Simulation summary

compound & symmetry & system & theory & result \\
\hline
Nb3Pd & Cmmm & (001) surface & RPA, on RPBE's structures & adsorption energy ΔE$_{ads}$ of H at the random-phase approximation (RPA) level -0.84 eV; CO adsorption energy (RPA) -1.93 eV; adsorption energy difference (H minus CO) in the random phase approximation 1.09 eV \\
Hf3Se2 & I4/mmm & (001) surface, sites: 1 & RPA, on RPBE's structures & adsorption energy ΔE$_{ads}$ of H at the random-phase approximation (RPA) level 0.84 eV; OOH adsorption energy (RPA) 3.68 eV; adsorption energy difference (H minus OOH) in the random phase approximation -2.84 eV \\